Simulation summary

LaRu$_{2}$RhB$_{2}$ (No. 65) / r²SCAN / quadrupole coupling size (B): 0.294 MHz / highest NQR line (B): 0.152 MHz